{"compound": "one adsorbed iron atom at a step with a triangular microfacet (B type) on the (111) surface of iridium", "method": "r2SCAN+rVV10", "step-foot site energy referenced to the terrace [eV]": -0.843}